orthorhombic KBaOs4P4 (space group Cmmm)
functional: r2SCAN
ΔH_f: -0.6 eV/atom

CaBiTe2 (space group R-3m)
functional: r2SCAN
calculated band gap: 0.0 eV